DFT results

Task: estimate the GGA-PBEsol result for the Te<sub>Sb</sub> defect (site 3 of 3) in Ga<sub>7</sub>AsSb<sub>6</sub> in Imm2, orthorhombic (sublattice concentration 1/12) (remark: doubtful).
Answer: ΔE<sub>sub</sub> 0.2 eV